Computed values

CaYMg2Au4 in R-3m by r²SCAN -> unscreened plasma energy of free electrons 6.04 eV, lowest plasmon 11.64 eV, plasmonic quality −ε1/ε2 at 633 nm 2.2, sunlight absorbed by an opaque piece 21 %, daylight through a 10 nm film 49 %, width of hyperbolic range 0.00 eV
Sc2IrPdIn4 in Amm2, No. 38 by r²SCAN -> unscreened plasma energy of free electrons 3.81 eV, least unscreened plasma energy over polarisations 3.33 eV, lowest plasmon 12.66 eV, plasmonic quality −ε1/ε2 at 633 nm 0.09, sunlight absorbed by an opaque piece 43 %, daylight through a 10 nm film 26 %
Mg4Pd3Sn8 in P-4m2, No. 115 by r²SCAN -> unscreened plasma energy of free electrons 4.91 eV, least unscreened plasma energy over polarisations 3.84 eV, lowest plasmon 13.47 eV, plasmonic quality −ε1/ε2 at 633 nm 0.61, sunlight absorbed by an opaque piece 26 %, daylight through a 10 nm film 18 %
Pd5AlP in P4/mmm, No. 123 by r²SCAN -> unscreened plasma energy of free electrons 3.32 eV, least unscreened plasma energy over polarisations 3.10 eV, lowest plasmon 17.39 eV, plasmonic quality −ε1/ε2 at 633 nm 0.11, sunlight absorbed by an opaque piece 38 %, daylight through a 10 nm film 16 %
Ca2PtGe in Amm2 by r²SCAN -> unscreened plasma energy of free electrons 3.68 eV, least unscreened plasma energy over polarisations 1.99 eV, lowest plasmon 12.11 eV, sunlight absorbed by an opaque piece 54 %, daylight through a 10 nm film 40 %, width of hyperbolic range 0.13 eV
Co3Ni in R-3m, No. 166 by r²SCAN -> unscreened plasma energy of free electrons 7.22 eV, least unscreened plasma energy over polarisations 6.66 eV, lowest plasmon 12.00 eV, plasmonic quality −ε1/ε2 at 633 nm 0.56, sunlight absorbed by an opaque piece 28 %, daylight through a 10 nm film 21 %
CsV2WO8 in P-3m1, No. 164 by r2SCAN+U -> unscreened plasma energy of free electrons 1.49 eV, least unscreened plasma energy over polarisations 0.14 eV, lowest plasmon 1.03 eV, width of clear window above plasmon 0.00 eV, sunlight absorbed by an opaque piece 83 %, daylight through a 10 nm film 96 %
ScNi2Al2 in P4/nmm, No. 129 by r²SCAN -> unscreened plasma energy of free electrons 4.41 eV, least unscreened plasma energy over polarisations 2.75 eV, lowest plasmon 15.85 eV, plasmonic quality −ε1/ε2 at 633 nm 0.19, sunlight absorbed by an opaque piece 37 %, daylight through a 10 nm film 31 %
SrZn2GaGe in Imm2 by r²SCAN -> unscreened plasma energy of free electrons 4.50 eV, least unscreened plasma energy over polarisations 2.60 eV, lowest plasmon 12.99 eV, sunlight absorbed by an opaque piece 43 %, daylight through a 10 nm film 17 %, width of hyperbolic range 0.42 eV
TaPd4Au4 in I4/mmm, No. 139 by r²SCAN -> unscreened plasma energy of free electrons 4.09 eV, least unscreened plasma energy over polarisations 3.96 eV, plasmonic quality −ε1/ε2 at 633 nm 0.11, sunlight absorbed by an opaque piece 37 %, daylight through a 10 nm film 17 %, width of hyperbolic range 0.00 eV
Sr2InAl in P4/mmm by r²SCAN -> unscreened plasma energy of free electrons 5.32 eV, least unscreened plasma energy over polarisations 5.07 eV, lowest plasmon 10.18 eV, plasmonic quality −ε1/ε2 at 633 nm 0.51, sunlight absorbed by an opaque piece 35 %, daylight through a 10 nm film 32 %
Zn3Al2 in R-3m, No. 166 by r²SCAN -> unscreened plasma energy of free electrons 9.70 eV, least unscreened plasma energy over polarisations 9.00 eV, lowest plasmon 14.04 eV, plasmonic quality −ε1/ε2 at 633 nm 1.2, sunlight absorbed by an opaque piece 14 %, daylight through a 10 nm film 10 %